We ran HSE06-D3(BJ)//r2SCAN+rVV10 on the etch step *GeF2 + HCl(g) → *GeF2-Cl + H (on 1 O) (HCl splitting its H-Cl bond) on fluorinated rutile GeO2(110), with 5.6 terminal F and 5.6 bridging F per nm² (at a site with one Ge that starts bonded to O at 1.84, O at 1.84, O at 1.86, O at 1.86, F at 1.92 and F at 1.92 Å, 1.07 nm² cell) (remark: not checked against measurements; other bonds change too; sensitive to the slab's thickness; the product isn't quite the equation's) and found that its ΔE_rxn from isolated reactants to product is 1.77 eV. When the reaction CHCHC* → CCHC* + H* on Ni(111) is calculated with RPBE//rev-vdW-DF2 (remark: not checked against measurements), the energy change of the surface reaction, each species adsorbed on its own is 0.21 eV.